Computed values

With LAK, we obtain for Hf2O7PbZr (space group P21/m) (remark: doubtful: it includes the strain energy of another functional's geometry) an energy of mixing from PbZr3O7 and PbHf3O7 in the P21/m structure of -1.465 meV/atom.